optB88-vdW//rev-vdW-DF2 predicts that the dissociation of adsorbed SiFCH3 into adsorbed SiCH3 and F on the Si/Ti-terminated Ti5Si3(0001) surface (remark: not checked against measurements; the program warned about an electronic state) has a reaction energy (each species adsorbed separately) of -0.88 eV.
PBE0-D3(BJ) on r2SCAN+rVV10 geometries gives the reaction Ti-O + HCl → Ti-Cl + H-O of one molecule with one Ti-O bond in glassy TiO2 (for one 1.92 Å Ti–O bond chosen for its low-energy transition state, attacked Ti coordinated by 5 O, leaving O by 3 Ti, Ti–O–Ti angles 101° and 131° to that bond) (remark: the same calculation in r2SCAN+rVV10 missed its lab check on reaction energies; a learned potential made the glass; other bonds change too; the search is unsure in glasses with a metal; the attacked bond doesn't fully break) a reaction energy (from the free gas and the empty glass, negative if favourable) of -0.05 eV.
RPBE//rev-vdW-DF2 predicts that the reaction ZrHCl3* → ZrCl3* + H* on Al-terminated D023-ZrAl3(110) (remark: this method puts whole depositions too far uphill) has a reaction energy (each species adsorbed separately) of 0.48 eV.
rev-vdW-DF2 predicts that the reaction Si2H6* → 2 SiH3* on Si-terminated tetragonal MoSi2(112) precovered with 6.5 Br per nm² (1.24 nm² cell) (remark: not checked against measurements; the surface itself rearranges; the layer rearranges into a higher form than its reference, and a lower one may exist; the layer has a lower arrangement that the search missed) has a reaction energy (each species adsorbed separately) of 0.12 eV.